compound & case & theory & remark & result \\
\hline
NbI$_3$ surface species on a NbSi$_2$(10$\bar{1}$2) slab with silicon termination & - & rev-vdW-DF2 & the surface itself rearranges & zero-point energy change on adsorption 0.03 eV; net Bader charge on the adsorbate -0.19 e; work function change on adsorption (one adsorbate per 1.53 nm²) 0.07 eV; highest harmonic wavenumber of the adsorbate 224 cm-1 \\
wurtzite GaN containing 33.3 at.% lanthanum relative to total cations & (0001) epitaxial film, -1% biaxial strain, alloy modeled by one Ga$_{32}$La$_{16}$N$_{48}$ SQS & LDA & the same calculation in r2SCAN+rVV10 missed its lab check & optical permittivity perpendicular to c 7.53; optical permittivity along c 7.56 \\
an adatom of K on free-standing monolayer InSe & - & dielectric-dependent range-separated hybrid r2SCAN & a shallow level, mostly set by the cell's size; depends on the cell's size; such values missed their lab check & transition level above valence band (+1/0) 2.46 eV; transition level below conduction band (+1/0) 0.72 eV; transition level relative to the vacuum level (+1/0) -4.49 eV \\
wurtzite-structure AlN containing 16.7 at.% calcium and 16.7 at.% zirconium relative to total cations & relaxed lattice parameters and positions (zero stress), one Al$_{32}$Ca$_8$Zr$_8$N$_{48}$ SQS, no configurational averaging & HSE06 & the same calculation in r2SCAN+rVV10 missed its lab check & electromechanical coupling kt² 8.8 % \\
amorphous InGaZnO4 (cooled at 270 K/ps) & O atom (bonded to 1 In and 2 Ga; to 1 In, 2 Ga and 1 Zn without the defect; 2.92 Å from the defect) at interstitial H (charge -1; as H on metal; nearest metals Zn at 1.6 Å, Ga at 2.4 Å, Ga at 2.6 Å, Zn at 3.3 Å and Zn at 3.4 Å) & HSE06 on r2SCAN geometries & such values missed their lab check; a learned potential made the glass; usually not the lowest form at this charge; includes a lasting rearrangement of the glass & quadrupole coupling C_Q of ¹⁷O 5.93 MHz \\
[Ga(H$_2$O)$_6$]³⁺(aq) + C$_2$H$_3$N$_3$(aq) ⇌ [Ga(C$_2$H$_3$N$_3$)(H$_2$O)$_5$]³⁺(aq) + H$_2$O & ligand, in any protonation state: 1,2,4-triazole & ωB97M-V/SMD//B3LYP-D4 with 12 explicit outer waters & this method missed its lab check; the method's mean absolute error on like measurements is 1.8 log units & log10 of the binding constant at 25 °C 3.7; standard Gibbs energy of reaction at 25 °C -21.1 kJ/mol \\
silicon (Si) & F$_\text{i}$–Au$_\text{Si}$ pair, charge -1, C1 but nearly Cs symmetry, local vibrational mode: the only one, mainly a stretch of Si-F & HSE06 at r2SCAN's lattice & - & harmonic wavenumber (64-site cell, one k-point) 801 cm-1 \\
beta-silicon nitride & C$_\text{Si}$–B$_\text{Si}$ pair, q = +1, S = 1, approx. Cs point group & DD-PBE0 on HSE06 geometries & such values missed their lab check; not corrected for spin contamination & zero-field splitting D (spin-spin part only) 41563 MHz; size of the zero-field splitting E (spin-spin part only) 189 MHz \\